Rb3Mg2F7 (space group I4/mmm) was studied in PBE0, where its volume per atom equals 15.3 Å3/atom.